crystal; symmetry; theory; electronic DOS at the Fermi energy [per eV per atom]
LiRh2Si2; P4/mbm, no. 127; r2SCAN; 0.21
Y2Ir2Si2C; C2/m, no. 12; r2SCAN; 0.40
ZrCu4ZnAl2; R-3m, no. 166; r2SCAN; 0.37
YTiAs; P4/nmm, no. 129; r2SCAN; 0.54